First-principles data

Formula  Symmetry  Case  Theory  Remark  Result
tetragonal intermetallic Co3AgAl4  P4/mmm, #123  1.5 GPa  AM05  -  density of states within about 0.2 eV of the Fermi level 0.495 states/eV per atom
rhombohedral ordered AlP0.8Sb0.2  R3m, #160  -  PET-OMat-S (machine-learned potential)  -  shear modulus (Hill average) 39.88 GPa; Young's modulus (Hill average) 101.0 GPa; elastic constant C11 127.0 GPa; elastic constant C12 45.27 GPa; elastic constant C13 38.65 GPa; elastic constant C33 150.7 GPa
AgIn3  Pmmn  -  MS-B86bl  doubtful: it includes the strain energy of another functional's geometry  formation energy 0.01 eV per atom
rhombohedral copper scandium indium oxide Cu2ScInO4  R-3m, #166  -  SevenNet-l3i5 (machine-learned potential)  -  volume 13.6 Å³ per atom